Simulation summary

gaseous triethoxyarsine (As(OEt)3), C atom (bonded to 2 H, O and C; one of 3 alike), isolated molecule; RPBE ΔSCF on r2SCAN+rVV10 geometries (remark: its lab check passed, but lacked some of these elements); core-level C 1s binding energy (from the vacuum level, calibrated to one measured line) 291.86 eV; core-level C 1s binding-energy shift (relative to C bonded to 4 H in gaseous CH4) 1.02 eV
splitting of chemisorbed SiBrI into adsorbed SiBr and an iodine adatom on Si-terminated TaSi2(10-12); harmonic transition-state theory on RPBE//rev-vdW-DF2 (remark: the surface itself rearranges); log10 of the backward rate constant in s⁻¹ (300 °C, per site at unit coverages) 6.2
bare Ru(0001) slab, reaction Ru(tmm)(CO)3 → Ru(tmm)(CO)2* + CO* (Ru(tmm)(CO)3 = tricarbonyl(trimethylenemethane)ruthenium) at a full inhibitor layer of pivalic acid (bound by tBuCOOH → C5H9O2* + ½ H2; 3.8 per nm²), less one molecule per cell,, 1.57 nm² supercell; rev-vdW-DF2//r2SCAN+rVV10 (remark: not checked against measurements; the inhibitors move aside, over an unknown barrier); reaction energy (from the separated reactants to the adsorbed products) -2.25 eV
amorphous Ga-Zn-O with Ga:Zn = 2:1, Ga atom (with a share of the trapped electrons; neighbours O at 1.88, 1.89 and 1.92 Å; nearest metal Ga at 2.41 Å; 4.38 Å from the defect) at interstitial H (charge -1; as a hydroxyl; nearest metals Ga at 2.5 Å, Ga at 2.5 Å, Zn at 2.9 Å, Ga at 3.0 Å and Ga at 3.2 Å); LAK on r2SCAN geometries (remark: such values missed their lab check; a learned potential made the glass; metals trap two of the electrons, and in HSE06 such forms are almost never as stable as charge +1; includes a lasting rearrangement of the glass); quadrupole coupling C_Q of ⁷¹Ga -22.6 MHz; field-gradient asymmetry η 0.26
the gas-phase reaction CoCp2 + Si(OH)(NH2)3 → Co(OSi(NH2)3)Cp + CpH, second reactant: a molecular model of a silanol on nitride; surface modeled: silicon nitride; PW6B95-D3(BJ)//ωB97X-D3(BJ) (remark: not checked against measurements; the new group bends back onto the metal, which a surface may not allow; a ground state's spin is unsure); reaction enthalpy at 298 K 55.5 kJ/mol
t-Hf0.5Zr0.5O2 (space group P42/nmc) with 6.25% Y on cation sites, 1.56% compensating V_O and 3.12% uncompensated V_O, each per O site, fully relaxed, single Hf15Zr15Y2O61 SQS; DFT-PBEsol (remark: not checked against measurements); mean optical permittivity 5.75
a shorted capacitor of polar (Pca21) Hf0.5Zr0.5O2 (111) between Rh(111) electrodes, 4 cation planes thick, ordered alloy, fcc Rh strained to fit the film, abrupt single-domain model, polarization counted from cubic fluorite; r2SCAN+rVV10 (remark: not checked against measurements); lower principal strain of the electrode to fit the film (positive if tensile) 0.5 %; higher principal strain of the electrode to fit the film (positive if tensile) 3.2 %
reaction AlCpCl2* → AlCl2* + (Cp)* on Al-terminated γ-TiAl(110); harmonic transition-state theory on optB88-vdW//rev-vdW-DF2 (remark: the same calculation in rev-vdW-DF2 missed its lab check on barriers); log10 of the forward rate constant in s⁻¹ (200 °C) 8.9; log10 of the forward rate constant in s⁻¹ (300 °C) 9.6; log10 of the forward rate constant in s⁻¹ (400 °C) 10.1; log10 of the backward rate constant in s⁻¹ (300 °C, per site at unit coverages) 10.0; log10 of the reaction probability per collision from the gas (300 °C) 0.0
wurtzite AlN (P63mc), Mg on Al's site next to a vacancy of N, in its lowest form at each charge; DD-r2SCAN (remark: not checked against measurements); relaxation volume (charge +2, Fermi level at the valence band top) 11.0 Å³; relaxation volume (charge +2, Fermi level at the conduction band bottom) 25.0 Å³; slope of the formation energy with tensile biaxial strain in the (001) plane (charge +2, Fermi level at the valence band top) -81 meV/%; slope of the formation energy with tensile strain under uniaxial stress along [100] (charge +2, Fermi level at the valence band top, minimum over orientations) -46 meV/%; slope of the formation energy with tensile strain under uniaxial stress along [100] (charge +2, Fermi level at the valence band top, maximum over orientations) -20 meV/%
excess La atom dissolved in OSG (SiCOH) with 1 methyl : 3 Si, +1 charge state, average over supercells; DD-PBE0 on r2SCAN geometries (remark: not checked against measurements; the glass is a bond-switching model; a lower path may be missing); barrier to migrate 10 Å from its lowest site 3.31 eV
low-density a-InGaZnO4 model with ρ = 4.75 g·cm⁻³, In atom (bonded to 5 O; to 6 O without the defect; 2.73 Å from the defect) at an O vacancy (charge +2; the missing O was bonded to 2 In and 1 Ga; nearest metals Ga at 1.7 Å, In at 2.5 Å, In at 2.7 Å, Zn at 3.1 Å and In at 3.4 Å); LAK on r2SCAN geometries (remark: such values missed their lab check, which had only other elements; a learned potential made the glass); quadrupole coupling C_Q of ¹¹⁵In 291 MHz
α-cristobalite SiO2(101) surface with a single-silanol density of 4.9 nm⁻², reaction Zn-O-H* + Hf(NMe2)4 → Zn-O-Hf(NMe2)3* + HNMe2 (next cycle's ligand exchange; following O-H* + ZnMe2 → O-ZnMe* + CH4 and then O-ZnMe* + H2O → O-Zn(OH)* + CH4; the grafted Zn is bonded to one O and one OH of the surface), 1.63 nm² surface cell; HSE06-D3(BJ)//r2SCAN+rVV10 (remark: not checked against measurements); adsorption energy before reaction (negative if bound) -2.00 eV; reaction energy (from the separated reactants to the separated products) -1.52 eV; reaction energy (from the separated reactants to the adsorbed products, before desorption) -2.76 eV; desorption energy of the gaseous product 1.24 eV